Simulation summary

[r2SCAN+rVV10] bare (1̄11) surface of monoclinic ZrO₂, surface O atom (bonded to 2 Zr, and to Br of the adsorbate; 0.1 Å above the adsorbate-free surface's top heavy atom) beside reacted Br2 (split into Br (on Zr) and Br (on O and Zr)), coverage = 0.75/nm2 (remark: other products may be lower): bond length d(O-Zr) = 2.26 Å, bond length between surface O and adsorbate Br = 1.85 Å